Simulation summary

When a Cl atom (bonded to P; one of 3 alike) of intact adsorbed POCl3 on pristine Cu(111) (coverage 1.14 per nm²) is calculated with r²SCAN+rVV10 (remark: at best metastable, as a reacted form is lower), the r(Cl-P) is 1.99 Å and the vertical position with respect to the top non-H surface atom prior to adsorption is 3.3 Å.